Q: What does r2SCAN give for a phosphorus interstitial (Pᵢ) in cubic boron monoarsenide (F4̄3m, cubic) (q = -1)?
A: The distance between P and its 2nd closest neighboring As atom is 2.63 angstrom, the k_stretch(P–As) for the 2nd closest As atom to P is 3.2 eV/Å², the separation between phosphorus and its 3rd closest neighbouring arsenic atom is 2.70 angstrom and the P–As bond-stretching force constant k (3rd closest As atom) is 3.3 eV/Å².